## Mn(SO4)(OH)·2H2O (P2_1/c)
r2SCAN+U+rVV10 results
number of electrons in occupied 3d states per Mn atom: 4.9
mean energy of the filled manganese 3d states measured from the valence band edge: -3.76 eV
number of electrons in occupied 1s states per H atom: 0.3
mean energy of the filled hydrogen 1s states measured from the valence band edge: -7.62 eV
number of electrons in occupied 3p states per S atom: 1.2
mean energy of the filled sulfur 3p states measured from the valence band edge: -6.78 eV

## WEuRaKO6 (F-43m)
r²SCAN results
number of electrons in occupied 3p states per K atom: 6.0
mean energy of the filled potassium 3p states measured from the valence band edge: -12.07 eV
number of electrons in occupied 5d states per Eu atom: 1.3
mean energy of the filled europium 5d states measured from the valence band edge: -2.87 eV
number of electrons in occupied 4f states per Eu atom: 6.2
mean energy of the filled europium 4f states measured from the valence band edge: -0.96 eV

## GaRuSc2 (P4/mmm)
r²SCAN results
number of electrons in occupied 4p states per Ga atom: 2.5
occupied Ga 4p band center relative to the Fermi level: -2.33 eV

## KGd2CuMo4O16 (C2/c)
r²SCAN results
number of electrons in occupied 3d states per Cu atom: 9.6
mean energy of the filled copper 3d states measured from the valence band edge: -0.80 eV
number of electrons in occupied 4d states per Mo atom: 3.4
mean energy of the filled molybdenum 4d states measured from the valence band edge: -6.27 eV
number of electrons in occupied 2p states per O atom: 4.8
mean energy of the filled oxygen 2p states measured from the valence band edge: -4.65 eV

## Ba8IrPtAu2 (P2/m)
r²SCAN results
number of electrons in occupied 5d states per Au atom: 9.9
occupied Au 5d band center relative to the Fermi level: -4.81 eV

## MgY6Te8 (Fm-3m)
r2SCAN+rVV10 results
number of electrons in occupied 4d states per Y atom: 2.1
number of electrons in occupied 5s states per Te atom: 1.7
occupied Te 5s band center relative to the Fermi level: -12.51 eV
number of electrons in occupied 5p states per Te atom: 4.7
occupied Te 5p band center relative to the Fermi level: -4.16 eV

## ordered GeSe0.2S0.8 (C2/m)
r²SCAN results
number of electrons in occupied 4s states per Ge atom: 1.9
occupied Ge 4s band center relative to the Fermi level: -7.70 eV
number of electrons in occupied 4p states per Ge atom: 1.8
number of electrons in occupied 4p states per Se atom: 4.4
occupied Se 4p band center relative to the Fermi level: -4.20 eV
number of electrons in occupied 3p states per S atom: 4.5

## In5HfY4 (P4/mmm)
r²SCAN results
number of electrons in occupied 5p states per In atom: 2.2
occupied In 5p band center relative to the Fermi level: -2.47 eV

## Ga3ZnTi5 (P6_3/mcm)
r²SCAN results
number of electrons in occupied 4p states per Ga atom: 2.7
occupied Ga 4p band center relative to the Fermi level: -2.40 eV

## ordered SrPd2As0.5P1.5 (P-4m2)
r²SCAN results
number of electrons in occupied 4d states per Pd atom: 9.3
occupied Pd 4d band center relative to the Fermi level: -3.56 eV
number of electrons in occupied 4s states per As atom: 1.7
occupied As 4s band center relative to the Fermi level: -11.16 eV
number of electrons in occupied 4p states per As atom: 3.7
occupied As 4p band center relative to the Fermi level: -3.80 eV

## ordered Ba0.5Ca0.5Se (P4/nmm)
r2SCAN+rVV10 results
number of electrons in occupied 5p states per Ba atom: 6.0
mean energy of the filled barium 5p states measured from the valence band edge: -11.81 eV
number of electrons in occupied 4p states per Se atom: 5.4
mean energy of the filled selenium 4p states measured from the valence band edge: -1.13 eV

## Ca4C3S (R3m)
r2SCAN+rVV10 results
number of electrons in occupied 2p states per C atom: 3.5
number of electrons in occupied 3p states per S atom: 5.4
occupied S 3p band center relative to the Fermi level: -4.32 eV

## C15H12N2O3 (P2_1)
r2SCAN+rVV10 results
number of electrons in occupied 2p states per C atom: 2.7
mean energy of the filled carbon 2p states measured from the valence band edge: -4.42 eV
number of electrons in occupied 1s states per H atom: 0.7
mean energy of the filled hydrogen 1s states measured from the valence band edge: -4.67 eV
number of electrons in occupied 2p states per O atom: 4.4
mean energy of the filled oxygen 2p states measured from the valence band edge: -3.47 eV

## Mg14InGa (P4/mmm)
r²SCAN results
number of electrons in occupied 4p states per Ga atom: 3.6
occupied Ga 4p band center relative to the Fermi level: -2.42 eV

## GaIn2Ni7As2 (C2/m)
r²SCAN results
number of electrons in occupied 3d states per Ni atom: 8.9
occupied Ni 3d band center relative to the Fermi level: -2.01 eV
number of electrons in occupied 5s states per In atom: 1.3
occupied In 5s band center relative to the Fermi level: -5.62 eV
number of electrons in occupied 5p states per In atom: 1.9
occupied In 5p band center relative to the Fermi level: -3.80 eV

## Tl3SbSe3 (P213)
r2SCAN+rVV10 results
number of electrons in occupied 6s states per Tl atom: 1.8
mean energy of the filled thallium 6s states measured from the valence band edge: -4.64 eV
number of electrons in occupied 6p states per Tl atom: 1.1
number of electrons in occupied 5s states per Sb atom: 1.8
mean energy of the filled antimony 5s states measured from the valence band edge: -8.67 eV
number of electrons in occupied 5p states per Sb atom: 2.6

## Co3Y2P4 (P-4m2)
r²SCAN results
number of electrons in occupied 4d states per Y atom: 2.3
number of electrons in occupied 3d states per Co atom: 8.0
occupied Co 3d band center relative to the Fermi level: -2.19 eV
number of electrons in occupied 3p states per P atom: 3.6
occupied P 3p band center relative to the Fermi level: -4.60 eV

## CuPt4RhFe2 (P4mm)
r²SCAN results
number of electrons in occupied 3d states per Cu atom: 9.7
occupied Cu 3d band center relative to the Fermi level: -2.44 eV

## ordered HfGa1.5Al1.5 (Pmmm)
r²SCAN results
number of electrons in occupied 5d states per Hf atom: 3.5
occupied Hf 5d band center relative to the Fermi level: -3.11 eV
number of electrons in occupied 4s states per Ga atom: 1.0
occupied Ga 4s band center relative to the Fermi level: -7.23 eV
number of electrons in occupied 4p states per Ga atom: 2.1
occupied Ga 4p band center relative to the Fermi level: -4.30 eV

## Ni2In-type NiMnGe
r²SCAN results
number of electrons in occupied 3d states per Mn atom: 5.6
occupied Mn 3d band center relative to the Fermi level: -3.24 eV
number of electrons in occupied 3d states per Ni atom: 8.9
occupied Ni 3d band center relative to the Fermi level: -2.38 eV
number of electrons in occupied 4s states per Ge atom: 1.5
occupied Ge 4s band center relative to the Fermi level: -9.91 eV

## Au2AgPd4 (P1)
r²SCAN results
number of electrons in occupied 4d states per Pd atom: 9.4
occupied Pd 4d band center relative to the Fermi level: -2.04 eV
number of electrons in occupied 4d states per Ag atom: 9.8
occupied Ag 4d band center relative to the Fermi level: -4.15 eV
number of electrons in occupied 5d states per Au atom: 9.7
occupied Au 5d band center relative to the Fermi level: -3.94 eV

## UThRb2S6 (P2_1/c)
r2SCAN+rVV10 results
number of electrons in occupied 4p states per Rb atom: 6.0
mean energy of the filled rubidium 4p states measured from the valence band edge: -10.00 eV
number of electrons in occupied 6d states per Th atom: 2.3
number of electrons in occupied 5f states per Th atom: 0.7
mean energy of the filled thorium 5f states measured from the valence band edge: -1.44 eV
number of electrons in occupied 6d states per U atom: 2.9

## VCeRbO5 (C2/c)
r²SCAN results
number of electrons in occupied 3d states per V atom: 2.9
mean energy of the filled vanadium 3d states measured from the valence band edge: -2.98 eV
number of electrons in occupied 2p states per O atom: 4.7
mean energy of the filled oxygen 2p states measured from the valence band edge: -1.83 eV

## TiZnSn (Amm2)
r²SCAN results
number of electrons in occupied 5p states per Sn atom: 3.3
occupied Sn 5p band center relative to the Fermi level: -3.69 eV